formula, space group, method, density of states within about 0.2 eV of the Fermi level [states/eV per atom], mean Fermi velocity [10⁵ m/s]
B2 ruthenium aluminide, "Pm-3m, #221", PBEsol+SOC, 0.772, 5.594
Zn3Au, "Pmm2, #25", SCAN+rVV10, 0.208, 12.48